First-principles data

formula	symmetry	case	method	remark	result
La₂InTe	R3̄m, #166	-	r2SCAN+rVV10	-	net magnetic moment μ 0.00 μB/atom
Ag₈Mg₁₆InAl₇Te₃₂	I4̄2m, #121	-	HSEsol	-	calculated band gap Eg 2.48 eV
La₅Pb₂Sb	Pbam, #55	-	r2SCAN+rVV10	-	net magnetic moment μ 0.19 μB/atom
FeIn₃	P4₂/mnm, #136	(212) face, spin polarisation off	LDA	may be polar	surface energy σ 1.18 J/m^2
CsYZnSe3	Cmcm	-	r2SCAN+rVV10	-	elongation of the Wulff shape 1.18; flatness of the crystal's equilibrium form 1.323; relative area of the most exposed facet family in the Wulff construction 42 %; weighted surface energy of the Wulff shape 0.46 J/m^2; formation energy at a particle size of 5 nm -1.551 eV/atom; sphericity of the Wulff shape 0.88
YCu₆Al₆	Immm, #71	-	r2SCAN	-	RMS Fermi velocity vF,rms 8.22 10⁵ m/s; ωp (E ∥ a) 6.29 eV; unscreened plasma frequency along b 4.93 eV; Drude plasma frequency for E ∥ c 4.82 eV
InAsS3	Cmc21	interstitial O	r2SCAN+rVV10, against HSE06's band edges	-	energy of the defect's acceptor level (E_VBM = 0) 1.21 eV; distance of the deepest charge transition level from the closer band edge 0.28 eV
Ba₂Sb₂S₅	Pca2₁, #29	-	HSE06	-	calculated band gap Eg 1.79 eV
In4AsP3	Amm2	Zn on In's site	the study of a defect (r2SCAN, against HSE06's band edges)	-	defect formation energy E_f (EF at midgap, most favorable chemical potentials) 0.37 eV
TiNbGa	P6₃/mmc, #194	-	r2SCAN	-	calculated band gap Eg 0.00 eV
LiAgAl₂Se₄	I4̄, #82	-	r2SCAN	-	net magnetic moment μ 0.00 μB/atom
HfPdGa2	Pnma	(010) surface	r2SCAN	-	surface energy σ 1.66 J/m^2
GdIrCu	Imma, #74	-	r2SCAN+rVV10	the magnetic order is undecided	maximum local magnetic moment 7.09 μB; μ_0M_s 1.64 T; unsigned degree of spin polarisation at EF 18 %; E(lowest non-FM order) − E(FM) 2 meV per magnetic atom
Co₄OsAl	C2/m, #12	(201̄) face	r2SCAN	-	surface energy σ 2.37 J/m^2
LaMgPdSi₂	I4̄m2, #119	-	r2SCAN+rVV10	-	net magnetic moment μ 0.00 μB/atom
Ga₂GeSe	I4̄2d, #122	-	HSE06 with spin-orbit coupling where it matters, at 300 K	-	hole density-of-states effective mass (HSE06) 0.83 m_0
Y3AgGa3	C2/m	-	r2SCAN	-	calculated band gap Eg 0.00 eV
PbAu₃O₆	R3̄, #148	-	r2SCAN	-	B0 58 GPa
SrAg₄Ga₂	I4/mmm, #139	-	r2SCAN+rVV10	-	mean atomic volume 19.2 Å^3/atom
CaGe₂B₂O₈	Pnma, #62	-	HSE06	-	calculated Eg^dir 6.06 eV; calculated energy gap including spin-orbit interaction 6.06 eV
ScAl(BO3)2	R-3	-	r2SCAN+rVV10	-	splitting between the lowest and next conduction bands at the conduction band minimum 0.26 eV; smallest separation ΔE_min to the next band for near-edge hole states 0.00 eV; smallest principal effective mass of holes 1.84 m_0; mh* along the heaviest direction 2.62 m_0; abs(Ev↑ − Ev↓) 0.00 eV; VB1–VB2 splitting at the VBM 0.00 eV
MgIn2Te4	I-4	(103) surface	r2SCAN	-	surface energy σ 0.41 J/m^2
spinel CdRh₂O₄	-	-	r2SCAN+U	-	density ρ 7.46 g cm⁻³; energy relative to competing phases -52 meV per atom
realgar (tetraarsenic tetrasulfide)	-	start: r²SCAN	G₀W₀@r2SCAN	-	G0W0-corrected r2SCAN minimum direct band gap 3.09 eV; energy of the minimum direct gap above Eg in r²SCAN-based G₀W₀ 0.13 eV
Pb₂HfZrO₆	Cm, #8	-	r2SCAN	-	net magnetic moment μ 0.00 μB/atom
Pd₁₅SnB₈	Cm, #8	dilute Sn dopant	r2SCAN	-	E_sol(dopant) at the solubility limit 2.58 eV
Al₈Si	I4/mmm, #139	-	r2SCAN	-	net magnetic moment μ 0.00 μB/atom
Zr₈O₂N₃	C2/m, #12	-	HSE06	-	density ρ 7.01 g cm⁻³; energy relative to competing phases 58 meV per atom
K₃BiTe₃	P2₁3, #198	-	r2SCAN	-	shear modulus G 7 GPa; Young's modulus E 17 GPa
delafossite LaCuO₂	-	-	HSE06	-	calculated Eg^dir 3.97 eV; calculated energy gap including spin-orbit interaction 3.89 eV; density ρ 5.39 g cm⁻³; energy relative to competing phases -38 meV per atom
Ba8La15GaO32	R-3m	no spin	HSE06	-	density ρ 5.61 g cm⁻³
Cu3TaTe2S2	Cmm2	-	r2SCAN	-	enthalpy of formation -0.52 eV/atom